Simulation summary

When As substituting for P (site 1 of 2) in CaFeP2O7 (P-1) (1 in 8) is calculated with GGA-PBEsol (remark: doubtful), the substitution energy E<sub>sub</sub> is 4.01 eV. We ran GGA-PBE on an In-on-Cd substitution (InCd) (site 2 of 2) in MgCd<sub>4</sub>O<sub>5</sub> (C2/m) (1 out of 12) (remark: doubtful: it includes the strain energy of another functional's geometry) and found that its substitution energy E<sub>sub</sub> is -0.58 eV. We ran GGA-PBEsol on a Sn-on-Ti substitution (SnTi) in Sr<sub>2</sub>HfTiO<sub>6</sub> (I4/m) (1 out of 4) (remark: doubtful) and found that its substitution energy E<sub>sub</sub> is 4.56 eV. When an In-on-Cd substitution (InCd) in Ti<sub>2</sub>CdPb (Pmmm) (1 out of 8) is calculated with SevenNet-l3i5 (machine-learned potential), the substitution energy E<sub>sub</sub> is -0.34 eV. When Bi substituting for Se (site 4 of 6) in MoWSe3Te (P3m1) (1 in 18) is calculated with optB88-vdW (remark: doubtful: it includes the strain energy of another functional's geometry), the substitution energy E<sub>sub</sub> is 2.30 eV. We ran SCAN on a Nb-on-Sn substitution (NbSn) (next to 6 S) in Sn<sub>3</sub>S<sub>4</sub>Se<sub>2</sub> (P-3m1) (1 out of 12) (remark: doubtful: it includes the strain energy of another functional's geometry) and found that its substitution energy E<sub>sub</sub> is -1.44 eV. When a Ga-on-Sn substitution (GaSn) (site 1 of 2) in ε-AuSn<sub>2</sub> (1 out of 16) is calculated with GGA-PBEsol, the substitution energy E<sub>sub</sub> is 0.18 eV. We ran r²SCAN on an In-on-Al substitution (InAl) (12-fold site) in Y<sub>3</sub>Ti<sub>3</sub>Al<sub>2</sub>C<sub>2</sub> (Cmm2) (1 out of 6) and found that its substitution energy E<sub>sub</sub> is -0.34 eV. We ran GGA-PBE on a Pd-on-Ni substitution (PdNi) in NiCuZn<sub>2</sub> (Pmmm) (-2.4% (010) epitaxial strain ({001} in tetragonal indexing), dopant fraction 1/8) and found that its substitution energy E<sub>sub</sub> is -0.44 eV. When a substitutional vanadium atom in α-Ti (1 out of 36) is calculated with GGA-PBEsol, the substitution energy E<sub>sub</sub> is 0.54 eV. We ran LDA on a C-on-N substitution (CN) (site 2 of 2) in beta-Si<sub>3</sub>N<sub>4</sub> (P6<sub>3</sub>/m) (1 out of 16) (remark: doubtful: it includes the strain energy of another functional's geometry) and found that its substitution energy E<sub>sub</sub> is 4.62 eV. We ran GGA-PBE on a Ni-on-Ti substitution (NiTi) (site 1 of 2) in BaSrTi<sub>2</sub>O<sub>6</sub> (R3m) (1 out of 8) (remark: doubtful: it includes the strain energy of another functional's geometry) and found that its substitution energy E<sub>sub</sub> is 8.61 eV. We ran LDA on a Pb-on-Mg substitution (PbMg) in B2 MgSc (Pm-3m) (1 out of 16) (remark: doubtful: it includes the strain energy of another functional's geometry) and found that its substitution energy E<sub>sub</sub> is -1.40 eV. When a substitutional Zn atom (ZnIn) in body-centered tetragonal In (1 out of 27) is calculated with LDA (remark: doubtful: it includes the strain energy of another functional's geometry), the substitution energy E<sub>sub</sub> is 0.50 eV. We ran PET-MAD-S 1.6 (machine-learned potential) on an As-on-Ge substitution (AsGe) (next to 4 Si) in SnSi<sub>4</sub>Ge<sub>5</sub> (Cm) (1 out of 15) and found that its substitution energy E<sub>sub</sub> is 0.31 eV. We ran PET-MAD-S 1.6 (machine-learned potential) on a B-on-C substitution (BC) in Lu<sub>6</sub>ZnSnC<sub>2</sub> (P4/mmm) (1 out of 6) and found that its substitution energy E<sub>sub</sub> is 1.53 eV.